Compound; Space group; Method; Heat of formation [eV per atom]
Ga2LaP3; Pc, monoclinic; r2SCAN+rVV10; -0.89